Calculated properties

When GaAl2Se3 in #12 is calculated with MS0, the average electron effective mass is 0.57 m0.

We ran DFT (r2SCAN) on Ga3SiCP3 in #6 and found that its average electron effective mass is 0.24 m0.

When ZrO2I2 in #2 is calculated with DFT-LDA (remark: doubtful), the average electron effective mass is 2.13 m0.

When CsRbIn2O2 in Cm is calculated with optB86b-vdW, the average electron effective mass is 0.47 m0.

When ordered Mg0.25Zn0.75Se0.75Te0.25 in #160 is calculated with DFT-LDA, the average electron effective mass is 0.09 m0.

When Rb2KOCl in Cmcm is calculated with DFT (PBEsol), the average electron effective mass is 0.38 m0.

We ran DFT-LDA on 2H-SnS2 in #164 and found that its average electron effective mass is 0.40 m0.

When a 2D form of YZnPS in #166 (number of layers: 1) is calculated with r2SCAN+D3(BJ) (remark: doubtful), the average electron effective mass is 0.29 m0.